Ca on Zr's site next to Ti on Zr's site in monoclinic ZrO2 (space group P21/c) (charge -1, spin 1/2, about C1 symmetry) was studied in DD-PBE0 on HSE06 geometries (remark: this charge is never the stable one), where its total spin-up minus spin-down population of the Ca atoms equals 0.01 electrons, its total spin-up minus spin-down population of the O atoms equals 1.04 electrons, its total spin-up minus spin-down population of the Ti atoms equals -0.02 electrons and its total spin-up minus spin-down population of the Zr atoms equals -0.02 electrons.